CoSi2 (space group Fm-3m), fluorite-type structure, in biaxial tension in (111), equal strains in the plane, free along its normal by r2SCAN meta-GGA (remark: past the first instability in r2SCAN) → interatomic distance of the Si-Si neighbours stretched most by the load at 6% biaxial strain 2.827 Å, interatomic distance of the Si-Si neighbours stretched most by the load at 8% biaxial strain 2.878 Å, interatomic distance of the Si-Si neighbours stretched most by the load at 10% biaxial strain 2.928 Å, interatomic distance of the Si-Si neighbours stretched most by the load at 12% biaxial strain 2.972 Å, interatomic distance of the Si-Si neighbours stretched most by the load at 14% biaxial strain 3.008 Å, interatomic distance of the Si-Si neighbours stretched most by the load at 16% biaxial strain 3.047 Å